Simulation summary

Compound & Theory & Remark & Result \\
\hline
Pd(111)/single-layer MoTe$_2$ & r2SCAN+rVV10 with HSE06 band edges & this method failed a lab check: a barrier's change between two contacts, against spectra & n-SBH 0.893 eV; p-SBH 0.482 eV \\
P-6m2 MoP(10-10) on I4/mmm Ca4As2O(001) & r2SCAN+rVV10 with HSE06 band edges & this method failed a lab check: a barrier's change between two metals on one substrate & n-SBH 1.29 eV; p-SBH 0.566 eV \\
MgCO$_3$(10$\bar{1}$4)–Ag(001) interface & r2SCAN+rVV10 with HSE06 band edges & - & n-SBH 2.35 eV \\
cubic Al(100) on cubic NiO(100) & r2SCAN+rVV10 with HSE06 band edges & this method failed a lab check: a barrier's change between two metals on one substrate & n-SBH 1.96 eV; p-SBH 2.67 eV \\
cubic ZrN(100) on cubic SrTe(100) & r2SCAN+rVV10 with HSE06 band edges & this method failed a lab check: a barrier's change between two metals on one substrate & n-SBH -0.00171 eV; p-SBH 2.20 eV \\
Pm-3m SmRh(110) on I41/amd CaCrO4(101) & r2SCAN+rVV10 with HSE06 band edges & this method failed a lab check: a barrier's change between two metals on one substrate; 4f levels left out & n-SBH 0.210 eV; p-SBH 3.35 eV \\
P-3m1 ZrTe2(0001) on P63/mmc K3As(0001), fit 2 & r2SCAN+rVV10 with HSE06 band edges & this method failed a lab check: a barrier's change between two metals on one substrate & n-SBH 0.398 eV; p-SBH 0.331 eV \\
monoclinic TaSe$_3$(001) on tetragonal NiSi$_3$P$_4$(100) & r2SCAN+rVV10 with HSE06 band edges & this method failed a lab check: a barrier's change between two metals on one substrate & n-SBH 0.555 eV; p-SBH 0.358 eV \\
cubic InTe(100) on monoclinic Ba$_2$TiO$_4$(001), fit 2 & r2SCAN+rVV10 with HSE06 band edges & this method failed a lab check: a barrier's change between two metals on one substrate & n-SBH 3.29 eV; p-SBH 2.48 eV \\
Fm-3m Au(111) on R-3m SmSI(0001) & r2SCAN+rVV10 with HSE06 band edges & this method failed a lab check: a barrier's change between two metals on one substrate; 4f levels left out & n-SBH 0.835 eV; p-SBH 2.34 eV \\
TiGe$_2$ contact to In$_2$AsP(001) & r2SCAN with HSE06 band edges & this method failed a lab check: a barrier's change between two contacts on one III–V crystal; this method failed a lab check: a barrier's change between two nitrides or other such compounds on Si or Ge & n-SBH 0.00374 eV; p-SBH 0.747 eV \\
hexagonal WC(11$\bar{2}$0) on monoclinic AlGa$_3$N$_4$(010) [wurtzite (11-20)] & r2SCAN+rVV10 with HSE06 band edges & this method failed a lab check: a barrier's change between two metals on one substrate & n-SBH 0.554 eV; p-SBH 3.18 eV \\
AuIn$_2$(111)/single-layer WS$_2$ & r2SCAN+rVV10 with HSE06 band edges & this method failed a lab check: a barrier's change between two contacts, against spectra & n-SBH 0.548 eV; p-SBH 1.52 eV \\
cubic Al(100) on tetragonal CuPN$_2$(110), fit 3 & r2SCAN+rVV10 with HSE06 band edges & this method failed a lab check: a barrier's change between two metals on one substrate & n-SBH 1.79 eV; p-SBH 1.50 eV \\
hexagonal Ti$_5$Si$_3$(10$\bar{1}$0) on cubic Bi$_4$Si$_3$O$_{12}$(110) & r2SCAN+rVV10 with HSE06 band edges & this method failed a lab check: a barrier's change between two metals on one substrate & n-SBH 1.96 eV; p-SBH 2.87 eV \\
tetragonal Gd$_2$BiO$_2$(101) on hexagonal BN(0001) & r2SCAN+rVV10 with HSE06 band edges & this method failed a lab check: a barrier's change between two metals on one substrate; 4f levels left out & n-SBH 2.12 eV; p-SBH 3.39 eV \\
PdBi$_2$/single-layer SnS$_2$ & r2SCAN+rVV10 with HSE06 band edges & this method failed a lab check: a barrier's change between two contacts, against spectra & n-SBH 0.191 eV; p-SBH 2.27 eV \\
tetragonal zirconia-structured ZrO$_2$(101)–Ir(111) interface & r2SCAN+rVV10 with HSE06 band edges & - & n-SBH 2.42 eV \\
As(01$\bar{1}$2)/single-layer BiOI & r2SCAN+rVV10 with HSE06 band edges & this method failed a lab check: a barrier's change between two contacts, against spectra & n-SBH -0.209 eV; p-SBH 2.26 eV \\
CoSi contact to Ga$_2$AsSb(001) & r2SCAN with HSE06 band edges & this method failed a lab check: a barrier's change between two contacts on one III–V crystal; this method failed a lab check: a barrier's change between two nitrides or other such compounds on Si or Ge & n-SBH 0.0948 eV; p-SBH 0.317 eV \\
monoclinic Pd$_7$Se$_2$(100) on rhombohedral NaBiO$_3$(0001) & r2SCAN+rVV10 with HSE06 band edges & this method failed a lab check: a barrier's change between two metals on one substrate & n-SBH -0.326 eV; p-SBH 2.96 eV \\
cubic Cu(111) on orthorhombic Ca$_2$SiO$_4$(110) & r2SCAN+rVV10 with HSE06 band edges & this method failed a lab check: a barrier's change between two metals on one substrate & n-SBH 4.99 eV; p-SBH 0.939 eV \\
orthorhombic Pd$_2$B(101) on rhombohedral CaPdF$_6$(01$\bar{1}$2) & r2SCAN+rVV10 with HSE06 band edges & this method failed a lab check: a barrier's change between two metals on one substrate & n-SBH 1.03 eV; p-SBH 3.40 eV \\
TiSi$_2$(010) [Cmcm] on cubic Ca$_3$SnO(110), fit 2 & r2SCAN+rVV10 with HSE06 band edges & this method failed a lab check: a barrier's change between two metals on one substrate & n-SBH 0.776 eV; p-SBH -0.536 eV \\